[r2SCAN meta-GGA] Zr3AuC2 (P63/mmc): V_zz at the Au nucleus = -21.5 ×10²¹ V/m², EFG asymmetry (Au) = 0.00, absolute value of eQV_zz/h at the gold nucleus = 285 MHz, highest pure quadrupole resonance frequency of gold = 142 MHz
[r2SCAN+rVV10 with HSE06 band edges] P3221 SiO2(10-10) on P63/mmc BaNiO3(10-10): VBO (SiO2 − BaNiO3) = -1.30 eV, CBO (SiO2 − BaNiO3) = 3.40 eV
[r2SCAN with HSE06 band edges] Ba2Hf3O8 (C2/m, no. 12), niobium on the hafnium site, Wyckoff position 4h (0, 0.26, 0.5), at the chemical potential limit most favourable to the defect: charge-state +1 formation energy (E_F at the VB maximum) = -3.68 eV, charge-state 0 formation energy (E_F at the VB maximum) = 0.36 eV, charge-state -1 formation energy (E_F at the VB maximum) = 5.14 eV, charge-state -2 formation energy (E_F at the VB maximum) = 10.52 eV, charge-state -3 formation energy (E_F at the VB maximum) = 16.43 eV
[r2SCAN with HSE06's shift] non-crystalline Sb58Se42 (remark: a learned potential made the glass; this method failed a lab check: Tauc gap, between like materials): calculated E_Tauc = 0.591 eV